DFT results

We ran SevenNet-0 (machine-learned potential) on a neutral nitrogen self-interstitial in zincblende yttrium nitride (32-atom supercell, Y-rich conditions) and found that its E_f is 4.53 eV.
We ran r2SCAN+rVV10 on a neutral silicon vacancy (site 1 of 6) in ordered Ge₀.₄Si₀.₆ (Imm2, no. 44) (30-atom supercell, Ge-rich conditions) and found that its E_f is 3.89 eV.
When a neutral oxygen vacancy (4-fold site) in Sr₂GaSbO₆ (I4/m, no. 87) (supercell size: 40 atoms, reference: pure elements) is calculated with DFT (PBEsol), the E_f is 3.47 eV.
We ran MACE-MPA-0 (machine-learned potential) on a neutral thorium vacancy in ThSc₃As₄ (Pm-3m, no. 221) (supercell size: 32 atoms, reference: pure elements) and found that its E_f is 3.55 eV.
We ran r2SCAN+rVV10 on a neutral oxygen vacancy in montroydite (mercury(II) oxide) (Pnma, no. 62) (32-atom supercell, Hg-rich conditions) and found that its E_f is 0.51 eV.
We ran DFT (PBE) on neutral antisite zirconium on the ruthenium sublattice in CsCl-type ZrRu (32-atom supercell, Zr-rich conditions) and found that its E_f is 1.06 eV.
When a neutral germanium self-interstitial in hexagonal Ge₂Bi₂Te₅ (P-3m1, no. 164) (supercell size: 36 atoms, reference: pure elements) is calculated with LAK (remark: doubtful: it includes the strain energy of another functional's geometry), the E_f is 2.79 eV.
We ran DFT (PBE) on neutral antisite aluminum on the ruthenium sublattice in RuAl₂ (I4/mmm, no. 139) (27-atom supercell, Al-rich conditions) and found that its E_f is 0.57 eV.
When a neutral zirconium vacancy in Hf₃ZrC₂N₂ (Pm, no. 6) (supercell size: 32 atoms, reference: pure elements) is calculated with DFT (PBEsol), the E_f is 5.71 eV.
When a neutral lithium vacancy in LiYHfZr (P3m1, no. 156) (supercell size: 36 atoms, reference: pure elements) is calculated with r2SCAN meta-GGA (remark: doubtful: it includes the strain energy of another functional's geometry), the E_f is 1.00 eV.
When neutral antisite magnesium on the zinc sublattice (site 1 of 3) in Mg₂CdZn₃S₆ (P3m1, no. 156) (supercell size: 36 atoms, reference: pure elements) is calculated with SCAN (remark: doubtful: it includes the strain energy of another functional's geometry), the E_f is -1.41 eV.
We ran DFT-LDA on a neutral Al-on-Ga antisite (4-fold site) in InGa2AlO6 (Cm) (30-atom cell, from the pure elements) (remark: doubtful: it includes the strain energy of another functional's geometry) and found that its E_f is -2.49 eV.